- Heusler AlCo2Nb, shear strain of +4.5% between the [001] and [110] directions: PET-OMat-S (machine-learned potential) lowest optical phonon at the zone centre (negative if imaginary) 188.7 cm⁻¹
- MgLiKSe2 (I-4m2, #119): TM hole mass (harmonic mean over directions) 0.937 m_e
- CoGa2Al6 (P-62m): LDA formation energy -0.21 eV per atom
- Zn4CdS3Te2 (R3m, #160), under biaxial strain of +0.75% in the (11-20) plane: GGA-PBEsol (remark: without LO-TO splitting) highest zone-center phonon 325 cm⁻¹
- AgCsI2 (P4/nmm, #129): HSE calculated band gap 2.39 eV
- double perovskite TaAlSr2O6, P = 10 GPa: HSE06+BSE binding energy of the lowest direct exciton 0.679 eV, refractive index at 589 nm with excitons 2.122
- SnVTa (Imma, #74): GGA-PBEsol lowest optical phonon at the zone centre (negative if imaginary) 30.27 cm⁻¹, electron-phonon coupling constant λ 0.622, electrons' mean free path at 300 K 2.292 nm
- LaAuAl (Imm2), on the lattice of LaZnAl: GGA-PBEsol electron-phonon coupling constant λ 0.359, electrons' mean free path at 300 K 5.252 nm
- Au2ThCs2Se4 (C2/m, #12): PET-MAD-S 1.6 (machine-learned potential) (remark: without LO-TO splitting) highest zone-center phonon 205 cm⁻¹
- Mo3Ti3Ge2Si (P-62m, #189), uniaxially strained by -1% along [0001]: PBEsol+DMFT largest lasting moment of a d shell in the paramagnet 0.151 μB, largest instantaneous moment of a d shell 1.752 μB, mass enhancement of the quasiparticles 1.141
- Hg2Zn3S2Te3 (R3m), +1% biaxial strain in the (10-10) plane: SG4 lowest optical phonon at the zone centre (negative if imaginary) 19.05 cm⁻¹
- Co2CaSi2 (I4/mmm, #139), uniaxially strained by +1% along [110]: PBEsol+DMFT largest lasting moment of a d shell in the paramagnet 0.103 μB, largest instantaneous moment of a d shell 1.352 μB, mass enhancement of the quasiparticles 1.219
- Rb3BAs2 (C2/c, #15), P = 4.5 GPa: PBEsol0 calculated smallest direct gap 3.058 eV
- Hf3S4Te2 (C2/m, #12), under biaxial strain of +1% in the (100) plane: r2SCAN+D3(BJ) volume 26.7 Å³ per atom
- InBPSb (R3m, #160), uniaxially strained by -1% along [0001]: MACE-MPA-0+D3(BJ) (machine-learned potential) volume 21.5 Å³ per atom
- MoNbZrN3 (P6_322, #182): LDA volume 10.7 Å³ per atom
- CdMgSTe (Pmm2, #25), under biaxial strain of -1.5% in the (001) plane: HSE calculated band gap 1.82 eV
- LuBa2AsO6 (Fm-3m, #225): r²SCAN (remark: doubtful) hole mass (harmonic mean over directions) 1.720 m_e
- Zn5Ga (P-3m1, #164): GGA-PBEsol resistivity times mean free path, ρλ (along c) 7.505 10⁻¹⁶ Ω m²
- VTaGe2Si2 (C2/m, #12): GGA-PBEsol density of states within about 0.2 eV of the Fermi level 0.344 states/eV per atom, shear modulus (Hill average) 132.8 GPa, Young's modulus (Hill average) 316.0 GPa, Drude plasma energy (mean over directions) 4.970 eV, resistivity times mean free path, ρλ (mean over directions) 13.03 10⁻¹⁶ Ω m², Poisson's ratio (Hill average) 0.189
- RhPt2Zn (Cmmm), -1.5% biaxial strain in the (001) plane: r²SCAN calculated band gap 0.00 eV
- Ga2ZnAuSr (I-4m2, #119): r2SCAN+SOC formation energy -0.52 eV per atom
- AlGa5P6 (C222, #21): r²SCAN volume 20.3 Å³ per atom
- LaBaS2F (P4/nmm, #129), under biaxial strain of +1% in the (100) plane: revPBE0 calculated band gap 2.17 eV
- RbCs3As4H4 (P1, #1): HSE (remark: without LO-TO splitting) highest zone-center phonon 2047 cm⁻¹
- Ta2WGe6 (C222): WC calculated band gap 0.00 eV
- EuIrGe2 (R-3m): r²SCAN volume 19.9 Å³ per atom
- M'-TaYO4 (P2/c, #13), under biaxial strain of +2% in the (100) plane: GGA-PBEsol energy relative to the unstrained cell 7.906 meV/atom, mean in-plane stress, positive in tension 5.052 GPa
- NbMo (Amm2): GGA-PBEsol elastic Debye temperature 385.2 K; vs expt.: Nb0.5Mo0.5 (alloy, bcc, Im-3m): Debye temperature 380 K (calorimetric)
- Ni2BaSi (R-3m, #166): r2SCAN+rVV10 volume 19.4 Å³ per atom
- ordered NaCl0.5I0.5 (I-42d, #122): r2SCAN+D3(BJ) hole mass (harmonic mean over directions) 6.334 m_e
- Ti3MoN4 (Pmmm, #47): r2SCAN+SOC volume 9.6 Å³ per atom